Q: What does MACE-MPA-0 (machine-learned potential) give for VZr2N3 (space group C2/m, No. 12) (biaxial ε∥ = -1%, (001) plane)?
A: The energy relative to the unstrained cell is 3.379 meV/atom and the mean in-plane stress, positive in tension is -4.868 GPa.

Q: What does PBE give for cubic CsPbBr3 (space group Pm-3m) (-1% uniaxial strain along [110])?
A: The energy relative to the unstrained cell is 0.202 meV/atom and the uniaxial stress, positive in tension is -0.145 GPa.

Q: What does PBEsol give for rock-salt SnSe (space group Fm-3m, No. 225) (uniaxial strain ε = -0.75% along [001])?
A: The energy relative to the unstrained cell is 0.789 meV/atom and the uniaxial stress, positive in tension is -1.147 GPa.

Q: What does Stillinger-Weber (force field) give for Cd3SSe2 (space group Cm, No. 8) (uniaxially strained by -1.5% along [001], zero transverse strain)?
A: The energy relative to the unstrained cell is 2.063 meV/atom and the uniaxial stress, positive in tension is -1.661 GPa.

Q: What does MEAM (force field) give for w-AlN (uniaxial strain ε = -1.6% along [11-20])?
A: The energy relative to the unstrained cell is 1.683 meV/atom and the uniaxial stress, positive in tension is -3.347 GPa.

Task: estimate the MACE-MPA-0 (machine-learned potential) result for PtCoHf2Si4 (space group Pm, No. 6) (under biaxial strain of +4.5% in the (001) plane, other dimensions fixed) (remark: doubtful: it relaxed to a cell whose proportions differ from the given one's by over 8%).
Answer: energy relative to the unstrained cell 46.25 meV/atom and mean in-plane stress, positive in tension 9.462 GPa

Q: What does r2SCAN give for ordered Sn0.5Ge0.25Si0.25 (space group Pm, No. 6) (uniaxial strain ε = -1% along [001])?
A: The energy relative to the unstrained cell is 1.058 meV/atom and the uniaxial stress, positive in tension is -1.182 GPa.

Q: What does LDA give for ordered InP0.2As0.8 (space group I-4m2, No. 119) (uniaxially strained by +3% along [110], zero transverse strain)?
A: The energy relative to the unstrained cell is 6.411 meV/atom and the uniaxial stress, positive in tension is 2.510 GPa.

Q: What does rev-vdW-DF2 give for trigonal Ge2Sb2Te5 (biaxial ε∥ = -2%, (0001) plane)?
A: The energy relative to the unstrained cell is 6.741 meV/atom and the mean in-plane stress, positive in tension is -1.679 GPa.

Task: estimate the PET-OMAD-S (machine-learned potential) result for half-Heusler TiCoSb (space group F-43m) (-3% biaxial strain in the (111) plane).
Answer: energy relative to the unstrained cell 23.36 meV/atom and mean in-plane stress, positive in tension -7.877 GPa

Task: estimate the LDA result for W3TaS8 (space group Cm, No. 8) (biaxial ε∥ = -1%, (100) plane).
Answer: energy relative to the unstrained cell 3.381 meV/atom and mean in-plane stress, positive in tension -3.183 GPa

Q: What does PET-OMAD-S+D3(BJ) (machine-learned potential) give for Ga2TeSe (space group P-3m1) (+3.6% biaxial strain in the (0001) plane, other dimensions held)?
A: The energy relative to the unstrained cell is 20.88 meV/atom and the mean in-plane stress, positive in tension is 3.340 GPa.

Q: What does PBE give for ordered BaZr0.5Ti0.5O3 (space group P4/mmm, No. 123) (under biaxial strain of +2% in the (001) plane, other dimensions fixed) (remark: doubtful)?
A: The energy relative to the unstrained cell is 11.85 meV/atom.

Q: What does MACE-MPA-0 (machine-learned potential) give for Al2RuCo (space group P4/mmm, No. 123) (uniaxial strain ε = +3% along [001])?
A: The energy relative to the unstrained cell is 9.037 meV/atom and the uniaxial stress, positive in tension is 7.268 GPa.

Task: estimate the EAM (force field) result for FeCoNi (space group Imm2) (-1% uniaxial strain along [010]).
Answer: energy relative to the unstrained cell 0.335 meV/atom and uniaxial stress, positive in tension -0.699 GPa

Q: What does EAM (force field) give for WTa (space group P2/m, No. 10) (uniaxial strain ε = +0.5% along [100])?
A: The energy relative to the unstrained cell is 0.402 meV/atom and the uniaxial stress, positive in tension is 1.532 GPa.

Task: estimate the PBEsol result for Ga2AlSbAs2 (space group P3m1) (-3% uniaxial strain along [11-20]).
Answer: energy relative to the unstrained cell 6.421 meV/atom and uniaxial stress, positive in tension -2.854 GPa

Task: estimate the PBEsol result for a freestanding sheet of HfSe2 (-0.5% in-plane biaxial strain).
Answer: energy relative to the unstrained cell 0.658 meV/atom and mean in-plane stress, positive in tension -0.561 N/m

Task: estimate the PBEsol result for InAuO2 (space group P6_3/mmc, No. 194) (uniaxially strained by +2.4% along [11-20], zero transverse strain).
Answer: energy relative to the unstrained cell 4.128 meV/atom and uniaxial stress, positive in tension 3.848 GPa

Task: estimate the Stillinger-Weber (force field) result for a freestanding sheet of ordered W0.5Mo0.5S2 (+1% in-plane biaxial strain).
Answer: energy relative to the unstrained cell 2.523 meV/atom and mean in-plane stress, positive in tension 1.389 N/m

Task: estimate the PET-MAD-S 1.6 (machine-learned potential) result for ordered Na0.5Li0.5NbO3 (space group R3, No. 146) (under biaxial strain of +3.6% in the (0001) plane, other dimensions fixed).
Answer: energy relative to the unstrained cell 18.98 meV/atom and mean in-plane stress, positive in tension 6.622 GPa

Q: What does PBEsol give for W6Nb (space group Fmmm, No. 69) (uniaxial strain ε = -1% along [100])?
A: The energy relative to the unstrained cell is 2.173 meV/atom and the uniaxial stress, positive in tension is -4.280 GPa.

Q: What does GFN1-xTB (tight binding) give for ordered Hf0.2Ti0.8N (space group R-3m, No. 166) (biaxial ε∥ = +2%, (0001) plane)?
A: The energy relative to the unstrained cell is 10.29 meV/atom and the mean in-plane stress, positive in tension is 7.446 GPa.

Q: What does PBE give for PtTiSiGe (space group Pmn2_1, No. 31) (uniaxially strained by +3% along [100], zero transverse strain)?
A: The energy relative to the unstrained cell is 7.804 meV/atom and the uniaxial stress, positive in tension is 5.359 GPa.

Q: What does PBEsol give for ordered Hg0.8Zn0.2Se (space group R3m, No. 160) (biaxial ε∥ = +0.5%, (0001) plane)?
A: The energy relative to the unstrained cell is 0.332 meV/atom and the mean in-plane stress, positive in tension is 0.421 GPa.

Task: estimate the non-SCC DFTB (tight binding) result for w-BN (space group P6_3mc, No. 186) (biaxial ε∥ = +0.8%, (10-10) plane).
Answer: energy relative to the unstrained cell 1.784 meV/atom and mean in-plane stress, positive in tension 5.496 GPa

Q: What does PBE give for a freestanding sheet of ordered In0.5Ga0.5Se (+1.2% in-plane biaxial strain)?
A: The energy relative to the unstrained cell is 2.126 meV/atom and the mean in-plane stress, positive in tension is 0.825 N/m.

Q: What does PET-OMat-S (machine-learned potential) give for TiSnPb2O6 (space group Pmm2, No. 25) (shear strain of +4.5% between the [100] and [010] directions)?
A: The energy relative to the unstrained cell is 7.235 meV/atom and the shear stress is 3.462 GPa.

Task: estimate the SevenNet-l3i5 (machine-learned potential) result for Ga2S2Te (space group I4_1md, No. 109) (under biaxial strain of +3.6% in the (001) plane, other dimensions fixed).
Answer: energy relative to the unstrained cell 12.88 meV/atom and mean in-plane stress, positive in tension 1.983 GPa

Q: What does r2SCAN give for zircon-type YAsO4 (space group I4_1/amd, No. 141) (uniaxial strain ε = +1.6% along [100])?
A: The energy relative to the unstrained cell is 1.988 meV/atom and the uniaxial stress, positive in tension is 3.280 GPa.

Task: estimate the rev-vdW-DF2 result for ordered W0.5Mo0.5Se0.5Te1.5 (space group P3m1, No. 156) (under biaxial strain of -2.4% in the (0001) plane, other dimensions fixed).
Answer: energy relative to the unstrained cell 16.14 meV/atom and mean in-plane stress, positive in tension -4.622 GPa

Task: estimate the MACE-MPA-0 (machine-learned potential) result for BiRuSc2O6 (space group R3, No. 146) (biaxial ε∥ = -0.75%, (0001) plane).
Answer: energy relative to the unstrained cell 0.837 meV/atom and mean in-plane stress, positive in tension -1.399 GPa